* AcRhSiN (P4/nmm): DFT (r2SCAN) n(Ac 6d) per atom summed over filled states 1.6, DOS-weighted average of E − E$_F$ over occupied Ac 6d states -3.33 eV, n(Ac 5f) per atom summed over filled states 0.4, DOS-weighted average of E − E$_F$ over occupied Ac 5f states -3.59 eV, n(Rh 4d) per atom summed over filled states 8.3, DOS-weighted average of E − E$_F$ over occupied Rh 4d states -3.30 eV
* La$_6$CrSn$_2$S$_{14}$ (P1): DFT (r2SCAN) Cr spin moment magnitude (with SOC) 3.38 μ_B
* La$_{11}$In$_6$Ge$_4$ (I4/mmm): DFT (r2SCAN) shortest La–Ge distance 2.98 angstrom, smallest indium–indium separation d$_{min}$ 3.08 angstrom, shortest La–In distance 3.30 angstrom
* Sc$_2$HfZrP$_4$ (P2/m): DFT (r2SCAN) average interband ε₂ between 800 and 2500 nm 7.1
* Ag$_3$Mn$_2$Cl$_8$ (C2/m): r2SCAN+U+rVV10 shortest Mn–Cl distance 2.44 angstrom, shortest Ag–Cl distance 2.56 angstrom
* Na3Ce3CrO8 (R-3m): r2SCAN+U magnetisation μ$_{0M}$ 0.26 T, spin polarization at E$_F$ 100 %
* FrHS2O7 (P-1): r2SCAN + spin-orbit coupling VB spin splitting 0.00 meV, valence-band spin-splitting constant 0.00 eV Å, energy separation of the spin-split conduction bands 0.00 meV, conduction-band spin-splitting coefficient α 0.00 eV Å
* C$_{16}$H$_{11}$F$_3$N$_2$O$_3$ (P$\bar{1}$): r2SCAN+rVV10 shortest C–H distance 1.08 angstrom, shortest C–O distance 1.21 angstrom, smallest nitrogen–nitrogen separation d$_{min}$ 1.31 angstrom, shortest C–F distance 1.35 angstrom, shortest C–N distance 1.36 angstrom, shortest O–N distance 1.36 angstrom